formula  space group  functional  average interband ε₂ between 800 and 2500 nm
Zn₃Ni₄Nb₂  P-3m1  r²SCAN  29